DFT results

Crystal  Space group  Case  Functional  Remark  Total (electronic + ionic) dielectric constant  experiment
NaLi3H4Se4  No. 5  -  DFT-PBEsol  -  6  -
aluminum phosphide  No. 136  -  DFT-PBEsol  -  10  AlP (zincblende, F-43m): static permittivity 9.8
RbKS  No. 131  -  DFT-PBEsol  -  7  -
RbAlPH  No. 186  -  DFT-PBEsol  -  9  -
Mg4ZnCdS6  No. 12  at 20 GPa  DFT-PBEsol  -  13  -
CdSnF6  No. 149  -  DFT-PBEsol  -  6  -
CdMg2Se3  No. 71  -  SG4  doubtful  22  -
Ag2PbGeS2Se2  C2  -  DFT-r2SCAN  -  25  -
rubidium hexachlorotitanate  No. 148  lattice fixed to that of Rb2ZrCl6  DFT-PBEsol  -  10  -
K2CdZrO4  No. 82  -  DFT-PBEsol  -  9  -
LaScSe3  No. 62  -  DFT-r2SCAN  -  23  -
In2AlGaS4  P1  on the lattice of In2AlGaSe4  DFT-PBEsol  -  23  -